First-principles data

Fe10 Si1 Sn1 (C2/m) | PBEsol | formation energy: -0.03 eV atom⁻¹
O6 Ra1 Sb2 (P-31m) | r2SCAN | formation energy: -2.04 eV atom⁻¹
Co2 In1 Pb1 Sn2 (Cmmm) | SevenNet-l3i5 (machine-learned potential) | formation energy: 0.01 eV atom⁻¹
B2 Co2 Mg1 (I4/mmm) | r2SCAN | formation energy: -0.25 eV atom⁻¹
As4 Hf3 Ti1 (P3m1) | SOGGA (remark: doubtful: it includes the strain energy of another functional's geometry) | formation energy: -1.04 eV atom⁻¹
C1 Si4 Sn3 (Cm) | LDA | formation energy: 0.32 eV atom⁻¹
ScPdGa (P-6m2) | HSE06 (remark: doubtful: it includes the strain energy of another functional's geometry) | formation energy: -0.95 eV atom⁻¹
Cd1 Ga1 N1 O1 (Pca2_1) | SOGGA (remark: doubtful: it includes the strain energy of another functional's geometry) | formation energy: -0.81 eV atom⁻¹
Sr2HgP2 (Cmc21) | PBEsol | formation energy: -0.89 eV atom⁻¹
Ge2 La2 Pb1 (P4/mbm) | revTPSS (remark: doubtful: it includes the strain energy of another functional's geometry) | formation energy: -0.84 eV atom⁻¹
MgYScAl (F-43m) | PET-OMAD-S (machine-learned potential) | formation energy: -0.28 eV atom⁻¹
Ta5WMo6 (Immm) | r2SCAN | formation energy: -0.19 eV atom⁻¹
Ag7In6 (R-3m) | r²SCAN+D4 | formation energy: -0.01 eV atom⁻¹
Mn6Sn2CN (C2/m) | r2SCAN (remark: doubtful) | formation energy: -0.13 eV atom⁻¹
Al1 Ga1 Hg1 Se2 (C2/m) | r2SCAN | formation energy: -0.60 eV atom⁻¹
Ir1 Rh2 Sc3 Sn3 (P-62m) | HSE06 (remark: doubtful: it includes the strain energy of another functional's geometry) | formation energy: -0.99 eV atom⁻¹
Nb1 Ta5 W6 (Immm) | HSE06 (remark: doubtful: it includes the strain energy of another functional's geometry) | formation energy: -0.08 eV atom⁻¹
Al4 O12 Sc3 Y1 (Pm) | r2SCAN | formation energy: -3.58 eV atom⁻¹
Mg6In2N (Fm-3m) | vdW-DF3-opt1 (remark: doubtful: it includes the strain energy of another functional's geometry) | formation energy: -0.32 eV atom⁻¹
O3 Pb1 Rb2 (Pnma) | SCAN (remark: doubtful: it includes the strain energy of another functional's geometry) | formation energy: -1.38 eV atom⁻¹
Zr2O (P-3m1) | r2SCAN | formation energy: -1.92 eV atom⁻¹
Co5Pt3Ni6 (P3m1) | N12 (remark: doubtful: it includes the strain energy of another functional's geometry) | formation energy: 0.05 eV atom⁻¹
WMo4Si3 (I4/mcm) | r2SCAN | formation energy: -0.36 eV atom⁻¹
Ga2 Hf1 (Cmmm) | PBEsol | formation energy: -0.51 eV atom⁻¹
Ti1 V5 W6 (Immm) | PET-OMAD-S (machine-learned potential) | formation energy: -0.06 eV atom⁻¹
InGa2NAs2 (Imm2) | PBEsol | formation energy: -0.09 eV atom⁻¹
Pd4Pt4Sn (I4/mmm) | PBEsol | formation energy: -0.20 eV atom⁻¹
Ca6SeTe4S (C2/m) | r2SCAN | formation energy: -2.04 eV atom⁻¹
S3 Te5 W4 (Cm) | r²SCAN+rVV10 | formation energy: -0.38 eV atom⁻¹
Mg1 Pd4 Zn3 (P4/mmm) | PBEsol | formation energy: -0.62 eV atom⁻¹
Ag1 Cu3 Hg2 S8 Si2 (P1) | optPBE-vdW (remark: doubtful: it includes the strain energy of another functional's geometry) | formation energy: -0.44 eV atom⁻¹
As4 Au2 La3 (C2/m) | r2SCAN | formation energy: -1.17 eV atom⁻¹